Calculated properties

C15 ZrMo2 in Fd-3m, (100) surface by r²SCAN -> workfunction 3.8 eV